tetragonal Rh3NiGa2 in P4/mmm, tetragonal, Pb_{Ga} defect, 1 in 8 by rev-vdW-DF2 -> mean density of states in a window of roughly ±0.4 eV centred on E_F 0.830 states/eV per atom, spin polarization near E_F -28.62 %, cell spin magnetic moment 4.875 Bohr magnetons, maximum spin magnetic moment on a single atom 0.708 Bohr magnetons
hexagonal Pd2Ag7 in P-62m, hexagonal, Pd_{Ag}^0 defect (13-fold site), 27-atom cell, Ag-rich by PET-OMat-S (machine-learned potential) -> formation enthalpy 0.0 eV
tetragonal Fr2MoOCl5 in I4mm, tetragonal, (100) surface, 10.9 Å film by r2SCAN -> specific surface energy 0.1 J/m2
TaW3S5Se3 in Pm, neutral S vacancy (site 2 of 5), 24-atom cell by LDA -> mean density of states in a window of roughly ±0.4 eV centred on E_F 0.308 states/eV per atom